With r2SCAN+U+rVV10, we obtain for Mn2BrF3 (P-3m1) an effective hole mass parallel to the ab plane of 3.5 m0 and a hole effective mass along [001] of 4.6 m0.
With r²SCAN, we obtain for trigonal CaCO$_{3}$ (P321, #150) an effective hole mass parallel to the ab plane of 2.8 m0 and a hole effective mass along [001] of 9.0 m0.
Calculations on Tl2CuVCl6 (P-3m1) with r2SCAN+U+rVV10 yield an effective hole mass parallel to the ab plane of 10 m0 and a hole effective mass along [001] of 16 m0.
Calculations on orthorhombic CrInMgS$_{4}$ (Imma, #74) with r²SCAN yield an effective mass of holes in the b direction of 0.48 m0, a hole effective mass along [001] of 3.2 m0 and a hole effective mass along the a axis of 5.5 m0.
Calculations on Li7MoO6 (P1) with r2SCAN+U yield a hole mass along an axis tilted 5° from [101] of 2.8 m0 and a hole effective mass at 11° from the normal to the ac plane of 22 m0.
With r²SCAN, we obtain for LiCa2PuO6 (P21/c) a hole effective mass m$_{h}$* at 15° from the (001) normal of 1.1 m0, an effective mass of holes in the b direction of 3.6 m0 and a hole effective mass at 15° from the a axis of 11 m0.
Calculations on monoclinic Ru$_{3}$Ba$_{2}$O$_{10}$ (C2/m, #12) with r²SCAN yield a hole effective mass along [001] of 1.1 m0 and an effective mass of holes in the b direction of 4.4 m0.
With r2SCAN+U+rVV10, we obtain for orthorhombic (NH$_{4}$)$_{2}$FeF$_{5}$·H$_{2}$O (Pbcn, #60) a hole effective mass along [001] of 6.0 m0.
Calculations on trigonal AgRbSO$_{4}$ (P31c, #159) with r²SCAN yield an effective hole mass parallel to the ab plane of 2.7 m0.
With r2SCAN+U, we obtain for Sr2YCu2MnO7 (Ima2) an effective mass of holes in the b direction of 0.43 m0, a hole effective mass along [001] of 0.44 m0 and a hole effective mass along the a axis of 47 m0.
With r²SCAN, we obtain for Cs2RbHoF6 (P21/c) an effective mass of holes in the b direction of 29 m0, a m$_{h}$* (19° from c) of 32 m0 and a m* of holes at 19° from the normal to (100) of 44 m0.
With r2SCAN+rVV10, we obtain for AgCl2F2 (P4/mbm) an effective hole mass parallel to the ab plane of 0.74 m0 and a hole effective mass along [001] of 15 m0.
Calculations on monoclinic CeRb$_{2}$Se$_{3}$ (C2/m, #12) with r2SCAN+rVV10 yield a hole effective mass at 20° from the a axis of 1.9 m0, an effective mass of holes in the b direction of 3.7 m0 and a hole effective mass m$_{h}$* at 20° from the (001) normal of 6.9 m0.
With r2SCAN+rVV10, we obtain for stannite-type SnCdCu$_{2}$Te$_{4}$ an effective hole mass parallel to the ab plane of 0.54 m0 and a hole effective mass along [001] of 0.52 m0.
With r²SCAN, we obtain for tetragonal ThInNS$_{2}$ (P4/nmm, #129) an effective hole mass parallel to the ab plane of 0.78 m0.
Calculations on tetragonal CaKCsCl$_{4}$ (I4mm, #107) with r2SCAN+rVV10 yield an effective hole mass parallel to the ab plane of 9.9 m0 and a hole effective mass along [001] of 4.4 m0.
Calculations on SiO2 (C222) with r²SCAN yield a hole effective mass along [001] of 39 m0.
Calculations on tetragonal UK$_{2}$O$_{4}$ (I4/mmm, #139) with r²SCAN yield an effective hole mass parallel to the ab plane of 4.1 m0 and a hole effective mass along [001] of 30 m0.
With r2SCAN+U, we obtain for triclinic SnCoF$_{4}$ (P$\bar{1}$, #2) a hole mass along an axis tilted 21° from [1$\bar{1}$0] of 1.4 m0, a hole mass along an axis tilted 22° from [101] of 3.0 m0 and a hole effective mass m$_{h}$* at 19° from the (001) normal of 11 m0.
With r2SCAN+rVV10, we obtain for C10H4I2 (P21/c) an effective mass of holes in the b direction of 3.6 m0, a m$_{h}$* (2° from c) of 5.2 m0 and a m* of holes at 2° from the normal to (100) of 21 m0.
With r²SCAN, we obtain for monoclinic Cu$_{5}$SnO$_{10}$B$_{2}$ (P2$_{1}$/c, #14) a hole effective mass at 2° from the a axis of 3.2 m0, an effective mass of holes in the b direction of 5.7 m0 and a hole effective mass m$_{h}$* at 2° from the (001) normal of 6.8 m0.
With r2SCAN+rVV10, we obtain for monoclinic C$_{9}$H$_{16}$N$_{2}$O$_{7}$S (P2$_{1}$, #4) a hole effective mass along the a axis of 3.7 m0 and an effective mass of holes in the b direction of 6.8 m0.
Calculations on PbLa2F8 (C2/m) with r²SCAN yield an effective mass of holes in the b direction of 2.4 m0 and a m$_{h}$* (2° from c) of 22 m0.
Calculations on monoclinic VAgTl$_{2}$Cl$_{6}$ (C2/m, #12) with r2SCAN+U+rVV10 yield an effective mass of holes in the b direction of 7.9 m0, a m$_{h}$* (11° from c) of 11 m0 and a m* of holes at 11° from the normal to (100) of 19 m0.
With r2SCAN+U+rVV10, we obtain for triclinic C$_{10}$H$_{24}$CoN$_{2}$O$_{16}$S$_{2}$ (P$\bar{1}$, #2) a [110] hole mass of 2.9 m0.
With r²SCAN, we obtain for tetragonal GeO$_{2}$ (I4/m, #87) an effective hole mass parallel to the ab plane of 30 m0 and a hole effective mass along [001] of 7.2 m0.
Calculations on Co3B7O13Cl (R3c) with r2SCAN+U yield an effective hole mass parallel to the ab plane of 9.6 m0 and a hole effective mass along [001] of 5.8 m0.
Calculations on rhombohedral ordered Na$_{0.625}$Li$_{0.375}$Br (R$\bar{3}$m, #166) with r²SCAN yield an effective hole mass parallel to the ab plane of 2.1 m0 and a hole effective mass along [001] of 2.5 m0.
With r²SCAN, we obtain for monoclinic Y$_{15}$LuO$_{24}$ (C2, #5) an effective mass of holes in the b direction of 3.1 m0, a m$_{h}$* (15° from c) of 8.0 m0 and a m* of holes at 15° from the normal to (100) of 9.9 m0.
With r2SCAN+rVV10, we obtain for NaTlTcBr6 (P-31c) an effective hole mass parallel to the ab plane of 0.65 m0 and a hole effective mass along [001] of 0.70 m0.
With r2SCAN+U, we obtain for orthorhombic TiMn$_{3}$Ca$_{3}$SrO$_{12}$ (Amm2, #38) a hole effective mass along the a axis of 1.4 m0, a hole effective mass along [001] of 2.1 m0 and an effective mass of holes in the b direction of 2.1 m0.
With r2SCAN+rVV10, we obtain for monoclinic C$_{8}$H$_{2}$CdCl$_{2}$O$_{4}$ (P2$_{1}$/c, #14) a hole effective mass along [001] of 3.5 m0 and an effective mass of holes in the b direction of 7.9 m0.